With HSE06 + SOC, we obtain for electron transport in Lu$_{2}$Zr$_{2}$O$_{7}$ (space group C2/m) a thermoelectric power at 300 K and a carrier density of 1e+18 cm⁻³ of -402 μV K⁻¹, a thermoelectric power at 300 K and a carrier density of 1e+19 cm⁻³ of -212 μV K⁻¹ and a thermoelectric power at 300 K and a carrier density of 1e+20 cm⁻³ of -68 μV K⁻¹.